First-principles data

[transition-state theory on HSE06-D3(BJ)//r2SCAN+rVV10] α-cristobalite SiO2(101) with a single-silanol surface concentration of 4.9 × 10¹⁴ cm⁻², reaction O-AlMeCl* + H2O2 → O-AlCl(OMe)* + H2O (oxidant's insertion; following O-H* + AlMe2Cl → O-AlMeCl* + CH4; the grafted Al is bonded to one O and one OH of the surface), 1.63 nm² supercell (remark: not checked against measurements; a higher saddle may lie on the way): log_10 r for barrier crossing from the gas phase (r in s⁻¹ per unoccupied site, p = 1 Torr, T = 100 °C) = -9.8, log_10 r for barrier crossing from the gas phase (r in s⁻¹ per unoccupied site, p = 1 Torr, T = 200 °C) = -7.5, log_10 r for barrier crossing from the gas phase (r in s⁻¹ per unoccupied site, p = 1 Torr, T = 300 °C) = -5.9, log_10 r for barrier crossing from the gas phase (r in s⁻¹ per unoccupied site, p = 1 Torr, T = 400 °C) = -4.8, log_10 k(100 °C) for barrier crossing by the adsorbed reactant (k in s⁻¹) = -8.8, log_10 k(200 °C) for barrier crossing by the adsorbed reactant (k in s⁻¹) = -4.2